DFT results

According to r2SCAN meta-GGA, LaSb$_{3}$O$_{9}$ [Cmcm, No. 63] (at 600 kelvin) has a cubic anharmonicity of the forces at classical thermal amplitudes as a percentage of the harmonic term of 18, a percent of heat-carrying phonon scattering due to four-phonon processes of 11 and a 100 × κ$_{C}$/(κ$_{P}$ + κ$_{C}$) of 16.
According to r²SCAN+U, Sr7Mn4O15 [P21/c] (at 600 K) has a cubic anharmonicity of the forces at classical thermal amplitudes as a percentage of the harmonic term of 20, a percent of heat-carrying phonon scattering due to four-phonon processes of 18 and a 100 × κ$_{C}$/(κ$_{P}$ + κ$_{C}$) of 58.
According to r2SCAN meta-GGA, Ca$_{3}$(BO$_{3}$)As [P6$_{3}$/mmc, No. 194] (at 300 kelvin) has a cubic anharmonicity of the forces at classical thermal amplitudes as a percentage of the harmonic term of 14, a percent of heat-carrying phonon scattering due to four-phonon processes of 11 and a 100 × κ$_{C}$/(κ$_{P}$ + κ$_{C}$) of 9.
At the r²SCAN+U level, γ-cobalt metavanadate [P$\bar{1}$, No. 2] (at 600 kelvin) shows a cubic anharmonicity of the forces at classical thermal amplitudes as a percentage of the harmonic term of 21, a percent of heat-carrying phonon scattering due to four-phonon processes of 12 and a 100 × κ$_{C}$/(κ$_{P}$ + κ$_{C}$) of 30.
According to r2SCAN meta-GGA, Ag$_{2}$MgF$_{8}$ [P2$_{1}$/c, No. 14] (at 300 kelvin) has a cubic anharmonicity of the forces at classical thermal amplitudes as a percentage of the harmonic term of 19, a percent of heat-carrying phonon scattering due to four-phonon processes of 16 and a 100 × κ$_{C}$/(κ$_{P}$ + κ$_{C}$) of 16.
At the r²SCAN+U+rVV10 level, MnSn$_{2}$(BO$_{3}$)$_{2}$ [C2/m, No. 12] (at 300 kelvin) shows a cubic anharmonicity of the forces at classical thermal amplitudes as a percentage of the harmonic term of 15, a percent of heat-carrying phonon scattering due to four-phonon processes of 7 and a 100 × κ$_{C}$/(κ$_{P}$ + κ$_{C}$) of 6.
According to r²SCAN+U, BiCo$_{2}$BP$_{2}$O$_{10}$ [P2$_{1}$/m, No. 11] (at 300 kelvin) has a cubic anharmonicity of the forces at classical thermal amplitudes as a percentage of the harmonic term of 13, a percent of heat-carrying phonon scattering due to four-phonon processes of 6 and a 100 × κ$_{C}$/(κ$_{P}$ + κ$_{C}$) of 11.
At the r²SCAN+U level, SrCrP$_{2}$O$_{7}$ [P2$_{1}$/c, No. 14] (at 600 kelvin) shows a cubic anharmonicity of the forces at classical thermal amplitudes as a percentage of the harmonic term of 19, a percent of heat-carrying phonon scattering due to four-phonon processes of 14 and a 100 × κ$_{C}$/(κ$_{P}$ + κ$_{C}$) of 39.
At the r²SCAN+rVV10 level, SnSe$_{3}$ [P2$_{1}$/m, No. 11] (at 300 kelvin) shows a cubic anharmonicity of the forces at classical thermal amplitudes as a percentage of the harmonic term of 21, a percent of heat-carrying phonon scattering due to four-phonon processes of 12 and a 100 × κ$_{C}$/(κ$_{P}$ + κ$_{C}$) of 14.
At the r2SCAN meta-GGA level, fingerite (Cu$_{11}$V$_{6}$O$_{26}$) (at 600 kelvin) shows a cubic anharmonicity of the forces at classical thermal amplitudes as a percentage of the harmonic term of 24, a percent of heat-carrying phonon scattering due to four-phonon processes of 23 and a 100 × κ$_{C}$/(κ$_{P}$ + κ$_{C}$) of 57.
According to r2SCAN meta-GGA, Ruddlesden–Popper Ba$_{3}$Zr$_{2}$O$_{7}$ (at 300 kelvin) has a cubic anharmonicity of the forces at classical thermal amplitudes as a percentage of the harmonic term of 14, a percent of heat-carrying phonon scattering due to four-phonon processes of 19 and a 100 × κ$_{C}$/(κ$_{P}$ + κ$_{C}$) of 14.
At the r2SCAN meta-GGA level, 6H-zinc selenide (at 300 kelvin) shows a cubic anharmonicity of the forces at classical thermal amplitudes as a percentage of the harmonic term of 22, a percent of heat-carrying phonon scattering due to four-phonon processes of 16 and a 100 × κ$_{C}$/(κ$_{P}$ + κ$_{C}$) of 2.
According to r2SCAN meta-GGA, Cu$_{2}$Si$_{2}$As$_{3}$P [C2, No. 5] (at 300 kelvin) has a cubic anharmonicity of the forces at classical thermal amplitudes as a percentage of the harmonic term of 21, a percent of heat-carrying phonon scattering due to four-phonon processes of 10 and a 100 × κ$_{C}$/(κ$_{P}$ + κ$_{C}$) of 1.
At the r²SCAN+rVV10 level, YAsS3 [Ama2] (at 300 K) shows a cubic anharmonicity of the forces at classical thermal amplitudes as a percentage of the harmonic term of 19, a percent of heat-carrying phonon scattering due to four-phonon processes of 16 and a 100 × κ$_{C}$/(κ$_{P}$ + κ$_{C}$) of 15.
At the r²SCAN+U level, Cu2FeAlO4 [P-3m1] (at 300 K) shows a cubic anharmonicity of the forces at classical thermal amplitudes as a percentage of the harmonic term of 15, a percent of heat-carrying phonon scattering due to four-phonon processes of 12 and a 100 × κ$_{C}$/(κ$_{P}$ + κ$_{C}$) of 1.
At the r²SCAN+rVV10 level, SrGaAs [Pnma] (at 600 K) shows a cubic anharmonicity of the forces at classical thermal amplitudes as a percentage of the harmonic term of 30, a percent of heat-carrying phonon scattering due to four-phonon processes of 10 and a 100 × κ$_{C}$/(κ$_{P}$ + κ$_{C}$) of 12.
According to r2SCAN meta-GGA, HfGa2-type TiAl$_{2}$ (at 300 kelvin) has a cubic anharmonicity of the forces at classical thermal amplitudes as a percentage of the harmonic term of 13, a percent of heat-carrying phonon scattering due to four-phonon processes of 9 and a 100 × κ$_{C}$/(κ$_{P}$ + κ$_{C}$) of 2.
At the r2SCAN meta-GGA level, cubic zinc nitride (at 300 kelvin) shows a cubic anharmonicity of the forces at classical thermal amplitudes as a percentage of the harmonic term of 21, a percent of heat-carrying phonon scattering due to four-phonon processes of 9 and a 100 × κ$_{C}$/(κ$_{P}$ + κ$_{C}$) of 25.
According to r2SCAN meta-GGA, Sc6MoO12 [R-3] (at 300 K) has a cubic anharmonicity of the forces at classical thermal amplitudes as a percentage of the harmonic term of 15, a percent of heat-carrying phonon scattering due to four-phonon processes of 10 and a 100 × κ$_{C}$/(κ$_{P}$ + κ$_{C}$) of 18.
At the r2SCAN meta-GGA level, Ca$_{2}$AgRuO$_{6}$ [R3, No. 146] (at 300 kelvin) shows a cubic anharmonicity of the forces at classical thermal amplitudes as a percentage of the harmonic term of 19, a percent of heat-carrying phonon scattering due to four-phonon processes of 6 and a 100 × κ$_{C}$/(κ$_{P}$ + κ$_{C}$) of 10.
At the r²SCAN+U level, wolframite-type nickel molybdate [P2/c, No. 13] (at 300 kelvin) shows a cubic anharmonicity of the forces at classical thermal amplitudes as a percentage of the harmonic term of 14, a percent of heat-carrying phonon scattering due to four-phonon processes of 5 and a 100 × κ$_{C}$/(κ$_{P}$ + κ$_{C}$) of 4.
At the r2SCAN meta-GGA level, ScAl$_{2}$CON [R$\bar{3}$m, No. 166] (at 300 kelvin) shows a cubic anharmonicity of the forces at classical thermal amplitudes as a percentage of the harmonic term of 13, a percent of heat-carrying phonon scattering due to four-phonon processes of 4 and a 100 × κ$_{C}$/(κ$_{P}$ + κ$_{C}$) of 1.
According to r2SCAN meta-GGA, ceria (CeO2) [Fm-3m] (at 600 K) has a cubic anharmonicity of the forces at classical thermal amplitudes as a percentage of the harmonic term of 18, a percent of heat-carrying phonon scattering due to four-phonon processes of 9 and a 100 × κ$_{C}$/(κ$_{P}$ + κ$_{C}$) of 8.
At the r²SCAN+U level, MnSc$_{2}$CrO$_{6}$ [P2$_{1}$/c, No. 14] (at 600 kelvin) shows a cubic anharmonicity of the forces at classical thermal amplitudes as a percentage of the harmonic term of 20, a percent of heat-carrying phonon scattering due to four-phonon processes of 13 and a 100 × κ$_{C}$/(κ$_{P}$ + κ$_{C}$) of 25.